Calculated properties

Crystal	Symmetry	System	Theory	Remark	Result
wet-etch step in which aqueous OH⁻ breaks the Si-H bond of the silicon model cluster Si(SiH$_3$)$_3$-H	-	1 further explicit water, etchant at 1 mol/L, associative path	DLPNO-CCSD(T)/CBS//B3LYP-D4 plus ωB97M-V/SMD solvation	this method missed its lab check; with so few waters the barrier may be far off	Gibbs free energy barrier at 25 °C (largest rise from the reactants or any preceding minimum) 59.6 kJ/mol; per-bond log10 TST rate (rate in s⁻¹) for 1 M etchant at T = 25 °C 2.4
wurtzite GaN	P6$_3$mc	(Be$_\text{Ga}$–P$_\text{N}$) defect complex, charge 0, spin 1/2, about Cs symmetry, nucleus: Ga with 4 N at 1.97 to 1.98 Å, 3.14 Å from the atom with the most spin	HSE	-	⁶⁹Ga quadrupole coupling constant 7.25 MHz; EFG asymmetry parameter η 0.07; integrated spin magnetization in the atom's Voronoi volume -0.001 electrons; site-projected net spin of s character (PAW sphere) -0.001 electrons; site-projected net spin of p character (PAW sphere) 0.001 electrons; N$_d$↑ − N$_d$↓ in the atom's PAW sphere 0.001 electrons
otherwise clean GaP(110)	-	reaction Ga(C2H5)2* → GaC2H5* + H* + C2H4(g) (β-hydride elimination; the group's β H atom goes to a surface Ga atom that is three or more bonds from its site) at two bonded surface atoms (Ga-H and P-Ga(C2H5)2), 1.25 nm² cell	r2SCAN+rVV10	its k-points omit Γ, so the gap may be too wide	lowest unoccupied energy level of the product slab with respect to vacuum, without any gaseous by-product -3.36 eV
an SnS-type monolayer of SnSe	-	at +1% biaxial strain, in a form that is relaxed from a start with the two planes slid opposite ways, and the metals close together between the chalcogens, on the polar form's lattice	r²SCAN	not checked against measurements	energy relative to the polar phase 165.35 meV per 4-atom cell
reaction Mo(PhEt)2* → Mo(PhEt)* + PhEt* on Mo(110) precovered with 9.1 O per nm²	-	1.75 nm² cell, PhEt: ethylbenzene	harmonic transition-state theory on optB88-vdW//rev-vdW-DF2	the same calculation in rev-vdW-DF2 missed its lab check on clean surfaces' barriers; the path may rise further; any barrier to entering the layer is left out; only an estimate, as no saddle converged; may be too fast, as any rise to the separated fragments isn't counted	common logarithm of the reaction probability per surface collision from the gas phase at 300 °C, layer blocking not included 0.0
HfO2	Pca21	Sc on Hf's site next to Ta on Hf's site, charge -1, spin 1/2, about C1 symmetry, nucleus: Ta with 7 O at 1.98 to 2.33 Å, part of the defect and with the most spin	r2SCAN on HSE06 geometries	transition-metal guests' couplings missed their lab check; the electron may be partly the host's own; the orbital term is left out, and may be large; the isotropic part lacks core polarization; in a test radical the isotropic part was over 25% off the all-electron value	¹⁸¹Ta anisotropic hyperfine parameter b (A∥ = a + 2b) -62.8 MHz
reaction TiCpCl3* → TiCl3* + (Cp)* on Al-terminated γ-TiAl(110) precovered with 6.6 H per nm²	-	1.37 nm² cell	r2SCAN+rVV10//rev-vdW-DF2	the same calculation in rev-vdW-DF2 missed its lab check on clean surfaces' barriers; the energy of spin polarization is rev-vdW-DF2's; the layer rearranges into a lower form than its reference; counts from the reactant's rearranged layer; the top may be too high, as its layer is in a higher form than the reactant's; DFT didn't follow the whole path; the slab's lower magnetic state isn't used	activation energy (E$_a$) relative to the adsorbed reactant state 1.07 eV
c-In$_2$O$_3$	-	Na$_\text{In}$, on the In site with 6 O neighbours at a mean 2.19 Å, net spin 1 μB at charge +1 and 0 μB at charge 0	r²SCAN	the same atoms are lower as another defect; such values missed their lab check	ħΩ (charge +1, +1/0 configuration coordinate) 28 meV; E(q = 0, R$_{eq}$ of q = +1) − E(q = 0, R$_{eq}$ of q = 0) 1.22 eV; dimensionless Huang–Rhys coupling constant S for the defect relaxing in charge state 0 from its charge +1 geometry 37; ħΩ (charge 0, +1/0 configuration coordinate) 29 meV
Sn_Si at the (211) twin boundary in C11b WSi$_2$	-	one solute atom per 0.85 nm²	RPBE	not checked against measurements	Rice-Wang strengthening energy per solute atom (positive = strengthening, negative = embrittling), solute left at its as-cleaved site -0.60 eV
4H-SiC	-	(N$_\text{C}$–Ti$_\text{Si}$) defect complex, 4H polytype, charge +1, on the C site with 4 Si at 1.88 to 1.90 Å and the Si site with 4 C at 1.88 to 1.89 Å	r²SCAN	-	net Bader charge of one silicon atom located 2.3 Å from the centre of the defect 2.78 e; mean Bader charge on 2 Si atoms at 2.4 Å from the defect centre 2.78 e; net Bader charge of one carbon atom located 2.5 Å from the centre of the defect -2.48 e; mean Bader charge on 2 C atoms at 2.6 Å from the defect centre -2.47 e; net Bader charge of one carbon atom located 2.9 Å from the centre of the defect -2.72 e; mean Bader charge on 4 C atoms at 3.2 Å from the defect centre -2.73 e
reaction of SiH(CH$_3$)$_2$(OCH$_3$) with CH$_3$OH to form SiH(CH$_3$)(OCH$_3$)$_2$ and CH$_4$ in the gas phase	-	-	PBE0-D3(BJ)//ωB97X-D3(BJ)	the same calculation in ωB97M-V missed its lab check on activation energies	ΔH‡ (298 K, singlet path, vs. separated reactants) 145.7 kJ/mol
cleavage of the Ge-O bond in GeF$_3$-OSi(OH)$_3$ (a model cluster for Ge silicate) by aqueous H$_3$PO$_4$	-	3 further explicit waters, etchant at 1 mol/L, associative path	r2SCAN-D4/SMD//B3LYP-D4	this method missed its lab check; in ωB97M-V/SMD it lies below a neighboring minimum, so is no barrier from that side	Gibbs free energy of the fourth transition state (H transfer) relative to the separated reactants at 25 °C -55.5 kJ/mol; Gibbs energy change from the isolated reactants to the fifth transition state (H transfer) at 25 °C -52.8 kJ/mol